Computed values

WMoTe4 in P-6m2, neutral Te vacancy (next to 3 W), 24-atom cell by rev-vdW-DF2 → average outward relaxation of the first-neighbor shell around the defect -0.191 angstrom, maximum host-atom displacement 0.237 angstrom
MgZnO2 in No. 156, neutral Zn monovacancy, 36-atom cell by PBE → average outward relaxation of the first-neighbor shell around the defect 0.246 angstrom, maximum host-atom displacement 0.362 angstrom
Cs5Cl3Br2 in No. 65, neutral Cs monovacancy (site 2 of 3), 30-atom cell by PBEsol → average outward relaxation of the first-neighbor shell around the defect 0.108 angstrom, maximum host-atom displacement 0.276 angstrom
PaIr3 in No. 123, neutral Ir-on-Pa antisite, under +2.4% of biaxial strain in the (001) plane, 32-atom cell by PBEsol → average outward relaxation of the first-neighbor shell around the defect -0.082 angstrom, maximum host-atom displacement 0.086 angstrom
AuInO2 in No. 166, neutral O monovacancy, 28-atom cell by r2SCAN → average outward relaxation of the first-neighbor shell around the defect -0.267 angstrom, maximum host-atom displacement 0.906 angstrom
alpha-Si3N4, neutral N monovacancy (site 1 of 4), 28-atom cell by PBEsol → average outward relaxation of the first-neighbor shell around the defect -0.054 angstrom, maximum host-atom displacement 0.200 angstrom
Mg3Sb2 in C2/m, neutral Mg vacancy (6-fold site), under -2% of biaxial strain in the (10-10) plane, 30-atom cell by PBEsol → average outward relaxation of the first-neighbor shell around the defect 0.017 angstrom, maximum host-atom displacement 0.123 angstrom
HgBa2CuO4 in No. 123, neutral Cu-on-Hg antisite, 32-atom cell by PBEsol → average outward relaxation of the first-neighbor shell around the defect -0.202 angstrom, maximum host-atom displacement 0.202 angstrom